DFT results

CrHfAs2 (P-3m1) (+1% biaxial strain in the (0001) plane) was studied in DFT (PBEsol), where its volume equals 17.7 Å³/atom.

In₄Au₄BiSb₃ (P-43m, cubic) was studied in HSE03, where its volume equals 25.6 Å³/atom.

Ti₅Ru (Cmmm, orthorhombic) was studied in CHGNet 0.3.0 (machine-learned potential) (remark: doubtful: it relaxed to a cell whose proportions differ from the given one's by over 8%), where its volume equals 16.4 Å³/atom.

GaVO₄ (F-43m, cubic) was studied in TM, where its volume equals 22.7 Å³/atom.

Mg₂Cd₅STe₆ (R3m, rhombohedral) (+1.2% equibiaxial strain in (0001)) was studied in DFT (r2SCAN), where its volume equals 33.7 Å³/atom.

Within PET-OMAD-S (machine-learned potential), Mg₂CdZnTe₄ (P-4m2, tetragonal) is found to have a volume of 32.2 Å³/atom.

PdAg3 (P63/mmc) was studied in DFT (PBEsol), where its volume equals 16.1 Å³/atom.

Ba2Sr2P2O (I4/mmm) was studied in SevenNet-0+D3(BJ) (machine-learned potential), where its volume equals 27.8 Å³/atom.

BeMn4Se2Te3 (Cm) was studied in SevenNet-l3i5 (machine-learned potential) (remark: not the ground state), where its volume equals 27.8 Å³/atom.

Within PET-MAD-S 1.6 (machine-learned potential), LaPdSn (P63/mmc) (remark: doubtful: it relaxed to a cell whose proportions differ from the given one's by over 8%) is found to have a volume of 25.6 Å³/atom.

MgZn2C3N6 (C2/m) was studied in DFT-LDA, where its volume equals 10.3 Å³/atom.

Within DFT (PBEsol), Sr₃Al₂As₄ (C2/m, monoclinic) is found to have a volume of 25.8 Å³/atom.

Hg₄S₃Te (Cm, monoclinic) was studied in DFT (r2SCAN), where its volume equals 28.1 Å³/atom.

Within DFT (r2SCAN), HfZr₂SnO₈ (P-42m, tetragonal) is found to have a volume of 11.2 Å³/atom.

Within DFT (r2SCAN), In₇As₂Bi₅ (R3m, rhombohedral) is found to have a volume of 35.5 Å³/atom.

Within DFT (PBEsol), Ta4Rh (I4/m) is found to have a volume of 16.8 Å³/atom.

Cd₅S₃Te₂ (Imm2, orthorhombic) was studied in PET-OMat-S (machine-learned potential), where its volume equals 29.8 Å³/atom.

Within DFT (r2SCAN), LuTi₂Al₂Ga₂ (Imm2, orthorhombic) is found to have a volume of 17.4 Å³/atom.

Cu₃AlNi₂ (P3m1, trigonal) was studied in PET-OMat-S (machine-learned potential), where its volume equals 11.9 Å³/atom.

Sc₃Zr (I4/mmm, tetragonal) was studied in DFT (PBEsol), where its volume equals 22.8 Å³/atom.

Within AM05, Sc₂N (P-3m1, trigonal) is found to have a volume of 15.9 Å³/atom.

Within MACE-MPA-0 (machine-learned potential), Ba₃BeN₂O (P4/mmm, tetragonal) is found to have a volume of 20.9 Å³/atom.

Within DFT (r2SCAN), Ba3MoO6 (C2/m) is found to have a volume of 16.9 Å³/atom.

Within DFT-LDA, InGaSTe (P1, triclinic) is found to have a volume of 25.9 Å³/atom.